HSE06 on r²SCAN geometries predicts that an O atom (bonded to 1 In and 3 Ga; 3.68 Å from the defect) at an O vacancy holding two H (charge +2; as one H on metal and a hydroxyl; the missing O was bonded to 3 In and 1 Zn; nearest metals In at 2.1 Å, In at 2.1 Å, In at 2.6 Å, Zn at 2.7 Å and Ga at 3.2 Å) in a-InGaZnO4 model prepared by cooling at 3 K/ps (remark: such values missed their lab check; a learned potential made the glass) has a C_Q (e²qQ/h) of ¹⁷O of -2.86 MHz.

r2SCAN gives an O atom (bonded to 1 In and 3 Zn; 3.10 Å from the defect) at an O vacancy holding two H (charge 0; as two H on metals; the missing O was bonded to 4 Zn; nearest metals Zn at 1.9 Å, Zn at 2.0 Å, Zn at 2.1 Å, Zn at 2.1 Å and Zn at 3.7 Å) in amorphous multicomponent oxide with In, Ga and Zn cations in a mole ratio of 1:1:4 (remark: such values missed their lab check; a learned potential made the glass; includes a lasting rearrangement of the glass) a C_Q (e²qQ/h) of ¹⁷O of -2.52 MHz and an EFG tensor asymmetry of 0.72.